At the HISS level, the B interstitial in m-hafnium oxide (net spin 1 μB at charge -2 and 0 μB at charge -3, in a metastable form at charge -3) (remark: one charge is never the lowest (negative U); such barriers missed their lab check, and real ones can be far lower) shows a classical barrier for electron capture at charge state -2 (configuration-coordinate diagram) of 0.00 eV and a nonradiative electron capture barrier in the Marcus approximation, charge state -2 before capture of 0.00 eV.
According to LAK on r²SCAN geometries, an In atom (bonded to 5 O at 2.05 to 2.37 Å) in non-crystalline In–Ga–Zn oxide with [In]:[Ga]:[Zn] = 2:2:1 (defect-free, quenched sample 2) (remark: such values missed their lab check, which had only other elements; a learned potential made the glass) has a C_Q (e²qQ/h) of ¹¹⁵In of 276 MHz.
At the r²SCAN ΔSCF on r²SCAN+rVV10 geometries level, an O atom (in ClMoO2; bonded to Mo, and to Ga of the surface; one of 2 alike) of the adsorbed product of the step MoO2Cl2 → MoO2Cl* + Cl* on pristine GaAs (110) facet (coverage 0.74 per nm²) (remark: not checked against measurements; the product may have lower forms) shows an O 1s initial-state shift vs. Mo-bound O in MoO$_2$Cl$_2$(g) of 0.35 eV.
At the HSE06 hybrid DFT level, interstitial H near the interface of monoclinic HfO2(001) on amorphous SiO2 (1.5 Å into the amorphous SiO2 from interface 1, bonded to 1 O at charge +1, bonded to 1 Si at charge -1, Fermi level at the VBM of monoclinic HfO2, against H2 molecules) (remark: one site in one model; the H stays a proton, with its electrons on the stack's own atoms; not checked against measurements) shows a formation energy (q = 0) of 1.73 eV.